Computed values

formula, space group, system, method, remark, CBM depth below vacuum [eV], measured
Mg2AsCl(11-20) surface, R3m, 10.9-Å-thick slab, SCAN, -, 3.5, -
InAs (indium arsenide), -, "(110) thin film, approximately 9 Å thick, with Sb on the outermost As sites", PBE, -, 3.8, -
argutite (germanium dioxide), -, "(001) surface plane, 7.3-Å-thick slab", PBEsol, -, 6.7, -
B1 lead telluride(001) surface, -, 19.7-Å-thick slab, HSE06, -, 3.5, PbTe (Fm-3m): electron affinity = 4.7 eV
In2AlP3, Imm2, "(010) surface, 12.2 Å film", PBE+D3(BJ), -, 3.8, -
indium gallium nitride In3GaN4, Cm, "(010) surface plane, 3.5-Å-thick slab", r²SCAN, -, 4.1, -
In2ClBr, Amm2, "sheet, 3 layers", rev-vdW-DF2, doubtful, 3.4, -
hafnium molybdenum oxide HfMoO5, Cm, "(010) surface plane, 7.7-Å-thick slab", HSE06@PBE, -, 4.3, -
magnesium mercury sulfide MgHgS2, R3m, "(11-20) surface plane, 4.1-Å-thick slab", revPBE, -, 3.4, -
ZrSnN2Cl2, -, free-standing 2D crystal, LAK, -, 5.4, -
cassiterite (tin dioxide), -, "(110) surface plane, 10.2-Å-thick slab", revPBE+D3(BJ), -, 6.4, SnO2 (P42/mnm): electron affinity = 4.8 eV
cubic aluminum nitride(110) surface, F-43m, 10.8-Å-thick slab, r²SCAN, -, 2.7, "AlN (phase not stated): electron affinity = 1.9 eV (clean surface, approximate)"
gallium aluminum sulfide GaAlS3, C2/m, "(001) surface plane, 6.8-Å-thick slab", HSE06@PBE, -, 4.2, -
zinc cadmium oxide ZnCdO2, P4/mmm, "(110) surface plane, 9.0-Å-thick slab", r²SCAN, -, 4.4, -
hexagonal indium nitride(11-20) surface, -, 5.2-Å-thick slab, LDA, -, 5.1, InN (P63mc): electron affinity = 5.7 eV
gallium aluminum nitride GaAlN2, P3m1, "(11-20) surface plane, 4.7-Å-thick slab", LDA, -, 4.1, -